Simulation summary

Calculations on Mn4Ru2Al3Ga3 (space group I4/mmm) with LDA (VWN) (remark: doubtful: it includes the strain energy of another functional's geometry) yield a formation energy referenced to the P4/mmm phases of Mn2RuAl3 and Mn2RuGa3 of -17.39 meV atom⁻¹.